Task: estimate the r²SCAN+U shifted to the HSE06 gap result for Mn5Si4O14 (space group P-1).
Answer: refractive index at 589 nm (perpendicular to the bc plane) 1.74, refractive index at 589 nm (at 26° from b) 1.95 and refractive index at 589 nm (at 12° from c) 2.01

Task: estimate the r²SCAN+rVV10 shifted to the HSE06 gap result for LiCu5Br12 (space group C2/m).
Answer: refractive index at 589 nm (at 23° from a) 1.96, refractive index at 589 nm (at 29° from b) 2.50 and refractive index at 589 nm (at 29° from c) 2.51